Calculated properties

According to rev-vdW-DF2//r2SCAN+rVV10, the reaction AlCH3(g) + H* → AlH(CH3)* (insertion in a surface bond) at a surface C atom on H-covered 4H-SiC(000-1) (0.98 nm² cell) (remark: not checked against measurements) has an adsorption energy before reaction (negative if bound) of -0.26 eV and a reaction energy (from the separated reactants to the product) of -1.58 eV.
At the HSE06-D3(BJ)//r2SCAN+rVV10 level, the etch step CF4(g) → CF3 (on 1 O and 1 Ti) + F (on 1 Ti) (CF4 breaking its C-F bond) on pristine anatase TiO$_{2}$(001) (surface area of 1.28 nm² per cell) (remark: not checked against measurements) shows an adsorption energy before reaction (negative if bound) of -0.18 eV and a reaction energy (from the separated reactants to the product) of -2.61 eV.
According to RPBE//r2SCAN+rVV10, the etch step (*Si)SiF3 + H2O(g) → *SiH + SiF3(OH)(g) (H2O breaking the last Si-Si back bond; once the site has reacted with 2 HF) on Si(111) capped by a monolayer of H, one on each topmost Si (surface area of 1.15 nm² per cell) (remark: not checked against measurements) has an adsorption energy before reaction (negative if bound) of 0.02 eV, a reaction energy (from the separated reactants to the separated products) of -1.63 eV, a reaction energy (from the separated reactants to the adsorbed products, before desorption) of -1.41 eV and a desorption energy of the gaseous product of -0.22 eV.
At the HSE06-D3(BJ)//r2SCAN+rVV10 level, the etch step CH3Cl(g) → CH3 (on 1 N) + Cl (on 1 Ga) (CH3Cl breaking its C-Cl bond) on bare GaN(10-10) (0.99 nm² cell) (remark: not checked against measurements) shows an adsorption energy before reaction (negative if bound) of -0.83 eV and a reaction energy (from the separated reactants to the product) of -2.56 eV.
At the r2SCAN+rVV10 level, the reaction HfCl4 → HfCl3* + Cl* (dissociative adsorption) on 0.25 ML O(hcp)/Ru(0001) in the (2×2) phase (A = 1.01 nm² per surface cell) (remark: not checked against measurements) shows an adsorption energy before reaction (negative if bound) of -2.81 eV and a reaction energy (from the separated reactants to the product) of -2.68 eV.
According to ωB97M-V//r2SCAN+rVV10 with a CCSD(T) cluster correction, the reaction O-H* + SiMe3(OEt) → O-SiMe3* + EtOH (first ligand exchange) on amorphous SiO$_{2}$ with 4.1 OH/nm² (A = 1.45 nm² per surface cell) (remark: not checked against measurements; one patch of a glass that a learned potential made) has an adsorption energy before reaction (negative if bound) of -1.03 eV, a reaction energy (from the separated reactants to the separated products) of -0.50 eV, a reaction energy (from the separated reactants to the adsorbed products, before desorption) of -1.16 eV and a desorption energy of the gaseous product of 0.67 eV.
At the RPBE//r2SCAN+rVV10 level, the reaction O-AlMe2* + H2O → O-AlMe(OH)* + CH4 (co-reactant's ligand exchange; following O-H* + AlMe3 → O-AlMe2* + CH4; the grafted Al is bonded to one O and one OH of the surface) on hydroxylated α-Al$_{2}$O$_{3}$(0001) surface (15.3 bridging OH nm⁻²) (A = 1.37 nm² per surface cell) (remark: not checked against measurements) shows an adsorption energy before reaction (negative if bound) of -0.27 eV, a reaction energy (from the separated reactants to the separated products) of -1.53 eV, a reaction energy (from the separated reactants to the separated products, at the best site found) of -1.72 eV, a reaction energy (from the separated reactants to the adsorbed products, before desorption) of -1.38 eV and a desorption energy of the gaseous product of -0.15 eV.
According to r2SCAN+rVV10, the etch step SOCl2(g) → Cl (on 3 Mo) + SOCl (near the surface, with no covalent bond to it) (SOCl2 breaking its S-Cl bond) on monolayer MoS2, with one top S in 16 missing (1.40 nm² cell) (remark: not checked against measurements) has an adsorption energy before reaction (negative if bound) of -0.41 eV.
At the RPBE//r2SCAN+rVV10 level, the reaction OH* + N2H4 → NHNH2* + H2O (surface group's replacement) on amorphous InGaZnO$_{4}$ with a surface OH density of 6.9 nm⁻² (in-plane supercell area of 1.16 nm²) (remark: not checked against measurements; one patch of a glass that a learned potential made) shows an adsorption energy before reaction (negative if bound) of -0.18 eV, a reaction energy (from the separated reactants to the separated products) of 0.17 eV, a reaction energy (from the separated reactants to the adsorbed products, before desorption) of -0.09 eV and a desorption energy of the gaseous product of 0.26 eV.
At the RPBE//r2SCAN+rVV10 level, the etch step HF(g) → F (on 1 In) + H (on 1 As) (HF splitting its H-F bond, starting over In and As) on bare In$_{0.5}$Ga$_{0.5}$As(110) slab (simulation cell of 1.46 nm²) (remark: not checked against measurements; the alloy is an ordered stand-in) shows an adsorption energy before reaction (negative if bound) of -0.26 eV, a reaction energy (from the separated reactants to the product) of -0.20 eV and an energy of the same dissociation (from the separated reactants to its lowest product found, which may be bonded otherwise than in the equation) of -0.30 eV.
At the HSE06-D3(BJ)//r2SCAN+rVV10 level, the reaction Ge2H6(g) → GeH3* + GeH3* (dissociative adsorption) at the two atoms of one dimer (bare Ge and bare Ge) on otherwise hydrogen-terminated Si(001) 2x1 surface (A = 2.36 nm² per surface cell) (remark: not checked against measurements) shows an adsorption energy before reaction (negative if bound) of -0.66 eV and a reaction energy (from the separated reactants to the product) of -2.45 eV.
According to rev-vdW-DF2//r2SCAN+rVV10, the reaction O-H* + ZnMe2 → O-ZnMe* + CH4 (first ligand exchange) on hydroxylated β-Ga$_{2}$O$_{3}$(010) with 5.8 terminal and 5.8 bridging OH/nm² (A = 1.37 nm² per surface cell) (remark: not checked against measurements) has an adsorption energy before reaction (negative if bound) of -0.54 eV, a reaction energy (from the separated reactants to the separated products) of -1.68 eV, a reaction energy (from the separated reactants to the adsorbed products, before desorption) of -1.80 eV and a desorption energy of the gaseous product of 0.12 eV.
According to RPBE//r2SCAN+rVV10, the reaction NH2* + H2S → SH* + NH3 (surface group's replacement) on β-Si3N4(10-10) with 4.5 NH2 and 4.5 NH per nm² (1.32 nm² cell) (remark: not checked against measurements) has an adsorption energy before reaction (negative if bound) of 0.01 eV, a reaction energy (from the separated reactants to the separated products) of 0.22 eV, a reaction energy (from the separated reactants to the separated products, at the best site found) of 0.08 eV, a reaction energy (from the separated reactants to the adsorbed products, before desorption) of 0.19 eV and a desorption energy of the gaseous product of 0.03 eV.
According to HSE06-D3(BJ)//r2SCAN+rVV10, the reaction O-H* + HfCl4 → O-HfCl3* + HCl (first ligand exchange) on AlN(10$\bar{1}$0), outermost Al atoms each bonded to one OH, outermost N atoms each bonded to one H (A = 0.93 nm² per surface cell) (remark: not checked against measurements) has an adsorption energy before reaction (negative if bound) of -2.59 eV.
At the r2SCAN+rVV10 level, the reaction Ge2H6(g) → Ge2H5* + H* (dissociative adsorption) at the two atoms of one dimer (bare Ge and bare Ge) on clean germanium (001) surface with a 2×1 reconstruction (A = 2.56 nm² per surface cell) (remark: not checked against measurements) shows an adsorption energy before reaction (negative if bound) of -0.61 eV and a reaction energy (from the separated reactants to the product) of -1.99 eV.
At the HSE06-D3(BJ)//r2SCAN+rVV10 level, the reaction (O)2Hf(NMe2)2* + H2O → (O)2Hf(NMe2)(OH)* + HNMe2 (co-reactant's ligand exchange; following O-H* + Hf(NMe2)4 → O-Hf(NMe2)3* + HNMe2 and then O-H* + O-Hf(NMe2)3* → (O)2Hf(NMe2)2* + HNMe2; the grafted Hf is bonded to four O of the surface) on hydroxylated monoclinic HfO2(-111), with 2.3 terminal OH and 2.3 bridging OH per nm² (1.31 nm² cell) (remark: not checked against measurements) shows an adsorption energy before reaction (negative if bound) of -1.43 eV, a reaction energy (from the separated reactants to the separated products) of -0.38 eV, a reaction energy (from the separated reactants to the adsorbed products, before desorption) of -1.60 eV and a desorption energy of the gaseous product of 1.22 eV.
According to RPBE//r2SCAN+rVV10, the reaction SiH3CH3(g) → SiH2CH3* + H* (dissociative adsorption; SiH2CH3 goes to the Si atom and H to the Ga atom) at the two atoms of one dimer (bare Si and bare Ga) on clean silicon (001) surface with a 2×1 reconstruction (A = 2.36 nm² per surface cell) (remark: not checked against measurements) has an adsorption energy before reaction (negative if bound) of 0.06 eV and a reaction energy (from the separated reactants to the product) of -0.78 eV.
At the rev-vdW-DF2//r2SCAN+rVV10 level, the etch step *Zr + *OH + HF(g) → *Zr-F + H2O(g) (HF turning OH into H2O) on hydroxylated monoclinic ZrO2(-111), with 2.3 terminal OH, 2.3 bridging OH and 2.3 H2O per nm² (1.33 nm² cell) (remark: not checked against measurements) shows an adsorption energy before reaction (negative if bound) of -0.80 eV, a reaction energy (from the separated reactants to the separated products) of -0.30 eV, a reaction energy (from the separated reactants to the separated products, at the best site found) of -0.47 eV and a reaction energy (from the separated reactants to the adsorbed products, before desorption) of -1.35 eV.
At the RPBE//r2SCAN+rVV10 level, the reaction SiH4(g) → SiH3* + H* (dissociative adsorption; SiH3 goes to the P atom and H to the Ga atom) at two bonded surface atoms (bare Ga and bare P) on pristine (110) facet of GaP (in-plane supercell area of 1.25 nm²) (remark: not checked against measurements) shows an adsorption energy before reaction (negative if bound) of 0.12 eV and a reaction energy (from the separated reactants to the product) of -0.20 eV.
According to HSE06-D3(BJ)//r2SCAN+rVV10, the ligand transfer F* + BCl3 → Cl* + BFCl2, which hands Cl to a top Zr atom (originally bonded to 6 F) on ($\bar{1}$11) face of β-ZrF$_{4}$ (surface area of 1.80 nm² per cell) (remark: not checked against measurements) has an adsorption energy before reaction (negative if bound) of -0.53 eV, a reaction energy (from the separated reactants to the separated products) of -0.35 eV, a reaction energy (from the separated reactants to the adsorbed products, before desorption) of -0.79 eV and a desorption energy of the gaseous product of 0.44 eV.
According to rev-vdW-DF2//r2SCAN+rVV10, the reaction InCH3(g) + H* → InH(CH3)* (insertion in a surface bond) at a surface P atom on H-covered InP(001), 2×2 reconstructed (one hydrogen atom per dimer, 1.39 nm² surface cell) (remark: not checked against measurements) has an adsorption energy before reaction (negative if bound) of -0.72 eV and a reaction energy (from the separated reactants to the product) of -0.99 eV.
At the rev-vdW-DF2//r2SCAN+rVV10 level, the ligand transfer F* + Si(CH3)4 → CH3* + SiF(CH3)3, which hands CH3 to a top Sr atom (originally bonded to 7 F) on SrF$_{2}$(111) facet (surface area of 1.29 nm² per cell) (remark: not checked against measurements) shows an adsorption energy before reaction (negative if bound) of -0.29 eV, a reaction energy (from the separated reactants to the separated products) of 1.56 eV, a reaction energy (from the separated reactants to the adsorbed products, before desorption) of 1.09 eV and a desorption energy of the gaseous product of 0.47 eV.